Calculated properties

At the rev-vdW-DF2 level, an adsorbed Bi5 cluster on the basal plane of monolayer 1T-PtSe2 (lowest form found, unreacted with the surface) (remark: the same calculation in r2SCAN+rVV10 missed its lab check) shows a binding energy per atom against isolated adatoms (positive if bound) of 1.52 eV, an energy to detach one atom as an isolated adatom of 1.28 eV, a binding energy per atom against free atoms (positive if bound) of 2.37 eV and an energy to split into adsorbed clusters of 3 and 2 atoms of 1.80 eV. According to ωB97M-V//r2SCAN+rVV10, the reaction SiH3* → SiH2* + H* (further dissociation; following SiH3(NiPr2) → SiH3* + NiPr2*; the grafted Si is bonded to one O of the surface) on bare anatase TiO2(101) (1.16 nm² cell) (remark: not checked against measurements) has a reaction energy of 0.85 eV and a reaction energy (to the product, at the best site found) of -0.05 eV. At the PBEsol on HSE06 geometries level, the (S_As–Va_Ga) defect complex in zinc blende GaAs [F-43m] (charge 0, spin 1, about Cs symmetry, nucleus: Ga with 4 As at 2.44 to 2.47 Å, 2.44 Å from the atom with the most spin, mean of 2 alike) (remark: the ground state is unsure) shows a net spin on the atom (in its Voronoi cell) of 0.014 electrons. According to ωB97M-V//r2SCAN+rVV10, the reaction O-Co(C5H5)* + H2O → O-Co(OH)* + CpH (co-reactant's ligand exchange; following O-H* + CoCp2 → O-Co(C5H5)* + CpH; the grafted Co is bonded to one O and two OH of the surface) on hydroxylated α-Al2O3(0001), with 15.3 bridging OH per nm² (1.37 nm² cell) (remark: r2SCAN+rVV10 missed its lab check on barriers; a higher saddle may lie on the way; the reference surface isn't in its lowest form; the reference surface relaxed to a lower form; the surface rearranged as it relaxed) has an activation barrier (from the adsorbed state) of 1.37 eV, a transition-state energy (relative to the separated reactants) of 0.73 eV, a reverse barrier (from the adsorbed products) of 0.27 eV and an overall barrier (largest rise from any state to a later one, desorption included) of 1.54 eV. At the GGA-PBEsol level, the Σ3 (112)[1-10] symmetric tilt grain boundary in CsCl-type NiAl (pulled along its normal at 0 K with the lateral lattice held, 44-site bicrystal 4.0 Å across at its narrowest with boundaries 13 Å apart, 450 eV cutoff, strain counted from the clean bicrystal's length, tension positive) (remark: not fully relaxed) shows a normal stress (at 18% strain) of 14.7 GPa. According to r²SCAN, a Zn atom (bonded to 4 O and 1 H; to 4 O without the defect; 2.06 Å from the defect) at interstitial H (charge -1; as H on metal; nearest metals Zn at 1.9 Å, In at 2.0 Å, Zn at 2.1 Å, Zn at 2.8 Å and In at 3.3 Å) in indium zinc oxide (amorphous, 2 In per 1 Zn) (remark: such values missed their lab check; a learned potential made the glass; usually not the lowest form at this charge) has a quadrupole coupling C_Q of ⁶⁷Zn of -11.1 MHz and a field-gradient asymmetry η of 0.82. At the r2SCAN ΔSCF on r2SCAN+rVV10 geometries level, a surface Ta atom (bonded to H and 10 Ta; level with the adsorbate-free surface's top heavy atom; one of 3 alike) beside reacted AsH3 (split into As (on Ta) and 3 × H (on Ta)) on pristine Ta(110) (coverage 0.81 per nm²) (remark: its lab check passed, but had no case like this; other products may be lower) shows a core-level Ta 4f7/2 binding energy (from the Fermi level, calibrated to one measured line) of 21.85 eV, a core-level Ta 4f7/2 binding-energy shift (relative to the substrate's own line) of 0.29 eV, an initial-state part of the Ta 4f7/2 shift (relative to the substrate's own line) of 0.39 eV and a final-state (screening) part of the Ta 4f7/2 shift (relative to the substrate's own line) of -0.10 eV. According to GGA-PBEsol, the band of the bend of SiH bonded to Ge and two Si (2 modes per cell) at the reacting site after the step SiHCl3(g) → SiCl3* + H* (at the two atoms of one dimer (bare Si and bare Ge)) on clean 2×1-reconstructed Si(001) surface (2.4 nm² cell) (remark: not checked against measurements; the product may have lower forms) has an infrared intensity (per cell, field normal to the surface) of 1.4 km/mol. At the DD-r2SCAN level, the (Sr_Hf–Li_i) defect complex in monoclinic HfO2 [P21/c] (net spin 0 μB at charge +1 and 1 μB at charge 0) (remark: one charge is never the lowest (negative U); one vibration describes it poorly; from an extrapolated curve; such values missed their lab check) shows a Huang Rhys factor (charge +1, from the geometry of charge 0) of 43. At the ωB97M-V//r2SCAN+rVV10 level, SiH2Cl2 on the SrO-terminated, hydroxylated tetragonal SrTiO3(001) surface (3.3 nm⁻² OH bridging two Sr atoms, 3.3 nm⁻² lattice OH) (coverage 0.83 per nm², reacted: split into SiH2Cl (on O and Sr) and Cl (on Sr), 1 Si-Cl bond opened) (remark: not checked against measurements; the real surface's reconstruction is left out; the surface is metastable, as it has a lower form; other products may be lower) shows a reactive adsorption energy from the gas (negative if exothermic) of -2.73 eV. According to PBEsol ΔSCF on r2SCAN+rVV10 geometries, an N atom (in C4H11N2Zr; bonded to 2 C and Zr, and to Zr of the surface) of the adsorbed product of the step O-Zr(NMe2)3* → O-Zr(NMe2)(NMeCH2)* + HNMe2 (earlier: Zr(NMe2)4 binds at O-H and loses NMe2 as HNMe2) on ZrO2(-111) (monoclinic, hydroxylated, bridging OH at 4.5 nm⁻²) (coverage 0.75 per nm²) (remark: its lab check passed, but had no case like this; the product may have lower forms) has a core-level N 1s binding energy (from the vacuum level of the adsorbate-free surface, calibrated to one measured line) of 402.78 eV. According to HSE06 on r2SCAN geometries, Sn-doped cubic BN (F-43m) with 3.12% of the B sites substituted (2.7×10²¹ cm⁻³) (periodic array of neutral dopants, at the undoped r2SCAN lattice, no spin-orbit coupling) (remark: not checked against measurements) has a Fermi level above the conduction band edge of 0.736 eV. According to RPBE-D3(0) on r2SCAN+rVV10 geometries, Br/graphene (one Br atom, pristine free-standing sheet) (where it lands) (remark: the spin state depends on the k-mesh) has a net spin moment of 0.75 μB. According to r2SCAN+rVV10, AlN constrained to the flat-layered hexagonal structure and containing 18.8% Be on a cation basis plus compensating V_N on 6.25% of the N sublattice (stress-free, one quasi-random Al39Be9N45 cell) has an effective coordination number of Al of 4.5, a mean bond length of Al of 1.925 Å, an effective coordination number of Be of 3.3, a mean bond length of Be of 1.768 Å, an effective coordination number of N of 4.5 and a mean bond length of N of 1.896 Å. According to r2SCAN with a full core hole, the O atom (of those within 4 Å) whose 1s level changes most at an O vacancy (charge 0) in gallium zinc oxide (amorphous, 1 Ga per 2 Zn) (remark: such values missed their lab check; a learned potential made the glass; some sites include a lasting rearrangement of the glass) has a centroid of the O K-edge absorption (over 528 to 548 eV, with 1 eV broadening, calibrated to ZnO's measured peak, mean over the 6 sites where it's bonded to 2 Ga and 1 Zn) of 538.67 eV, a centroid of the O K-edge absorption (over 528 to 548 eV, with 1 eV broadening, calibrated to ZnO's measured peak, mean over the 5 sites where it's bonded to 1 Ga and 2 Zn) of 538.63 eV, a centroid of the O K-edge absorption (over 528 to 548 eV, with 1 eV broadening, calibrated to ZnO's measured peak, mean over the 5 sites where it's bonded to 1 Ga and 3 Zn) of 538.68 eV, a centroid of the O K-edge absorption (over 528 to 548 eV, with 1 eV broadening, calibrated to ZnO's measured peak, mean over the 8 sites where it's bonded to 4 Zn) of 538.67 eV, a shift of the onset of the O K-edge absorption (relative to the same atom without the defect, mean over 28 sites) of -0.31 eV and a shift of the onset of the O K-edge absorption (relative to the same atom without the defect, lowest of 28 sites) of -1.02 eV. At the LAK on r2SCAN+rVV10 geometries level, Se-site-doped 2H-MoSe2 (P63/mmc) with an atomic ratio Br/(Se + Br) of 2.08% (6.7×10²⁰ cm⁻³) (bulk layered crystal, periodic array of neutral dopants, at the undoped r2SCAN+rVV10 lattice, no spin-orbit coupling) (remark: not checked against measurements; one dopant per cell can't show mixed charge states) shows a number of free electrons per dopant of 1.